Within PET-OMat-S (machine-learned potential), Fe2AlGe in Pmmm, No. 47 (P4/mmm ordering, 33% unlike pairs) is found to have a V/N of 11.8 Å³/atom.